We ran GGA-PBEsol on BaLa$_{2}$ZnS$_{5}$ (I4/mcm) and found that its density is 5.08 g/cm³ and its energy above competing phases is -20 meV/atom.
We ran r²SCAN+D4 on Hg2Se (Cmcm) and found that its density is 9.60 g/cm³ and its energy above competing phases is 45 meV/atom.
When Nb5Te4 (I4/m) is calculated with r²SCAN, the density is 8.11 g/cm³, the energy above competing phases is 17 meV/atom, the cohesive energy is 5.03 eV/atom and the states at Fermi level is 0.57 per eV per atom.
When Y$_{14}$N$_{9}$S$_{5}$ (R$\bar{3}$m) is calculated with r²SCAN, the density is 5.39 g/cm³, the energy above competing phases is 5 meV/atom, the cohesive energy is 6.19 eV/atom and the states at Fermi level is 0.21 per eV per atom.
When TlPbTiTaS6 (P21/m) is calculated with r²SCAN, the density is 6.05 g/cm³, the energy above competing phases is 11 meV/atom and the cohesive energy is 4.58 eV/atom.
When CaAl$_{4}$As$_{4}$ (P3m1) is calculated with r²SCAN, the density is 3.57 g/cm³ and the cohesive energy is 3.82 eV/atom.
We ran r²SCAN on Hf$_{2}$Nb$_{9}$Tc (Pmm2) and found that its density is 9.79 g/cm³, its energy above competing phases is 30 meV/atom, its cohesive energy is 6.47 eV/atom and its states at Fermi level is 1.20 per eV per atom.
We ran r²SCAN+rVV10 on Ag3Sn2Ge3P6 (I-43m) and found that its density is 5.55 g/cm³, its energy above competing phases is -19 meV/atom and its cohesive energy is 3.64 eV/atom.
We ran r²SCAN+D4 on Li2CuGaF6 (Pnnm) and found that its density is 4.08 g/cm³ and its energy above competing phases is 91 meV/atom.
We ran r²SCAN on KNaIn$_{2}$O$_{4}$ (R$\bar{3}$m) and found that its density is 5.51 g/cm³, its energy above competing phases is 2 meV/atom and its cohesive energy is 4.11 eV/atom.
In experiments on ZnTiO3 (R-3), the density is 5.16 g/cm³. When LiNbO3-type ZnTiO$_{3}$ is calculated with r²SCAN, the density is 5.22 g/cm³, the energy above competing phases is 35 meV/atom and the cohesive energy is 5.56 eV/atom.
When YHf (P4/nmm) is calculated with r²SCAN+D4, the density is 8.22 g/cm³, the energy above competing phases is 154 meV/atom and the states at Fermi level is 1.43 per eV per atom.
We ran r²SCAN on Li$_{5}$MgHf$_{18}$N$_{24}$ (P$\bar{3}$m1) and found that its density is 11.26 g/cm³, its energy above competing phases is 22 meV/atom, its cohesive energy is 6.78 eV/atom and its states at Fermi level is 0.12 per eV per atom.
We ran r²SCAN on tetragonal Hf5IrBi2 (I4/mcm, No. 140) and found that its density is 14.38 g/cm³, its energy above competing phases is 45 meV/atom, its cohesive energy is 5.89 eV/atom and its states at Fermi level is 0.93 per eV per atom.
When TlSn4 (R-3m) is calculated with r²SCAN, the density is 6.71 g/cm³, the cohesive energy is 2.93 eV/atom and the states at Fermi level is 0.38 per eV per atom.
When RuRh$_{3}$In$_{4}$ (P4/mmm) is calculated with r²SCAN+rVV10, the density is 11.13 g/cm³, the energy above competing phases is 7 meV/atom, the cohesive energy is 4.78 eV/atom and the states at Fermi level is 0.17 per eV per atom.
Experiment gives PbRe2O8 (phase not stated) a density of 6.93 g/cm³. When PbRe$_{2}$O$_{8}$ (P$\bar{3}$m1) is calculated with optB86b-vdW, the density is 6.24 g/cm³ and the energy above competing phases is 32 meV/atom.
We ran r²SCAN on GaSiCN (P3m1) and found that its density is 4.77 g/cm³, its energy above competing phases is 96 meV/atom and its cohesive energy is 5.47 eV/atom.
We ran r²SCAN on SnSiAs2 (P2/m) and found that its density is 3.26 g/cm³, its energy above competing phases is 64 meV/atom and its cohesive energy is 3.44 eV/atom.
We ran r²SCAN on Ge$_{2}$AsSe (R$\bar{3}$m) and found that its density is 6.06 g/cm³, its energy above competing phases is 202 meV/atom, its cohesive energy is 3.25 eV/atom and its states at Fermi level is 0.53 per eV per atom.
We ran r²SCAN+rVV10 on KNaAl2Sb8 (Pmn21) and found that its density is 4.76 g/cm³, its energy above competing phases is 10 meV/atom and its cohesive energy is 2.91 eV/atom.
We ran r²SCAN on BaZn$_{2}$Sb$_{2}$ (Pnma) and found that its density is 6.08 g/cm³, its energy above competing phases is -64 meV/atom and its cohesive energy is 2.68 eV/atom.
We ran r²SCAN+rVV10 on SrPtH$_{4}$ (I4/mcm) and found that its density is 6.56 g/cm³, its energy above competing phases is 117 meV/atom and its cohesive energy is 3.41 eV/atom.
We ran r²SCAN on Li$_{2}$NiIr$_{2}$Zn (Amm2) and found that its density is 11.51 g/cm³, its energy above competing phases is 88 meV/atom, its cohesive energy is 4.10 eV/atom and its states at Fermi level is 0.57 per eV per atom.